compound & symmetry & system & method & remark & result \\
\hline
InGaZnO$_4$ & - & recoiling O atom, layered Ga/Zn-ordered phase, b < a < c, coordinated to 1 Ga + 3 In, 182 atoms, T = 0 K, direction about 3° from [-100] at 28° to the closest bond, passing 1.1 Å from the In atom 2.0 Å along the path, one run at 22.6 eV recoil & r2SCAN molecular dynamics & may be off, as a trajectory didn't conserve energy well & recoil atom displacement after 27.87 fs 2.49 Å; recoil atom displacement after 41.47 fs 2.70 Å; recoil atom displacement after 61.81 fs 2.77 Å; recoil atom displacement after 94.44 fs 2.67 Å; recoil atom displacement after 140.98 fs 2.34 Å; recoil atom displacement after 210.35 fs 1.73 Å \\
4H-SiC & - & chromium interstitial, 4H, q = +1, 1 unpaired spin(s) & PBEsol (partly with r2SCAN force constants) + T-matrix & not checked against measurements; the defect's scattering is probably a little low; a charged defect's resonance can depend on the cell's size; leaves out scattering by the defect's spin or reorientation & lowest resonance frequency in phonon scattering from the phase shifts, including broad resonances 8.9 THz \\
MgZn3Se4 & P-43m & Ru on Mg's site, an ordered alloy & DD-RSH-CAM & less sure for a partly filled d or f shell; a charge may not be stable & transition level ε(+2/+1) measured from the VBM 0.69 eV; transition level ε(+2/+1) measured down from the CBM 2.68 eV; transition level ε(+1/0) measured from the VBM 0.81 eV; donor ionization energy (+1/0) 2.56 eV \\
zinc blende AlN co-doped with 4.17% In and 4.17% Gd on the cation sites & - & zero stress, one Al$_{44}$In$_2$Gd$_2$N$_{48}$ special quasirandom structure (SQS) & DFT (PBEsol) & not checked against measurements & relative energy (wurtzite phase = 0) 44.4 meV per formula unit \\
reaction Ru(MeCp)2* → Ru(cyclo[C(CH2)CHCHCHCH])(MeCp)* + H* on Ru(0001) precovered with 7.5 NH per nm² & - & slab area 1.59 × 10⁻¹⁴ cm² per cell & rev-vdW-DF2 & this method missed its lab check on clean surfaces' barriers; the layer has a lower arrangement that the search missed; any barrier to entering the layer is left out & E$_{TS}$ relative to the gas-phase reactant 0.04 eV \\
one Ne atom on free-standing graphene with a trivacancy & - & - & HSE06-D3(BJ) on r2SCAN+rVV10 geometries & r2SCAN+rVV10 missed its lab check on the few such cases measured; assumes that the spin changes freely; partly strain, at r2SCAN+rVV10's lattice constant & energy barrier E$_b$ for crossing the membrane from the physisorption well 2.88 eV \\
amorphous In-Ga-Zn oxide (In:Ga:Zn = 1:2:1) & - & O atom (bonded to 1 In and 2 Ga; to 2 In and 2 Ga without the defect; 3.71 Å from the defect) at interstitial H (charge -1; as a hydroxyl; nearest metals Ga at 2.4 Å, Ga at 2.4 Å, In at 2.8 Å, Ga at 2.9 Å and Ga at 3.0 Å) & LAK on r2SCAN geometries & such values missed their lab check; a learned potential made the glass; it may ionize in a larger cell; metals trap two of the electrons, and in HSE06 such forms are almost never as stable as charge +1; includes a lasting rearrangement of the glass & ¹⁷O quadrupolar coupling constant C_Q 4.70 MHz \\
amorphous multicomponent oxide with In, Ga and Zn cations in a mole ratio of 2:1:1 & - & Ga atom (bonded to 4 O; to 5 O without the defect; 2.27 Å from the defect) at an O vacancy (charge +2; the missing O was bonded to 1 In, 2 Ga and 1 Zn; nearest metals Ga at 2.1 Å, Ga at 2.3 Å, In at 2.7 Å, Ga at 3.0 Å and Zn at 3.0 Å) & LAK on r2SCAN geometries & such values missed their lab check; a learned potential made the glass; includes a lasting rearrangement of the glass & C_Q (e²qQ/h) of ⁷¹Ga 26.1 MHz \\